Simulation summary

| Compound | System | Functional | Remark | Lattice contribution to the thermal conductivity at 300 K with 1 × 10¹⁷ defects per cm³ [W/mK] | Phonon thermal conductivity at 300 K and a defect density of 1 × 10¹⁸ cm⁻³ [W/mK] | κ$_{L}$ at 300 K with 1 × 10¹⁹ defects/cm³ [W/mK] | k$_{ph}$ (300 K, defect conc. 1e20 cm⁻³) [W/mK] | Lattice part of the thermal conductivity at 300 K with 1 × 10²¹ defects per cm³ [W/mK] |
|---|---|---|---|---|---|---|---|---|
| 4H-SiC | point defect Mg$_\text{Si}$, 4H, Si(k) site, q = -2, free-carrier scattering neglected, directionally averaged | PBEsol (partly with r2SCAN force constants) + T-matrix and Boltzmann transport | the same calculation in r2SCAN missed its lab check on dopants that give free carriers; the defect's scattering is probably a little low | 425 | 422 | 396 | 290 | 144 |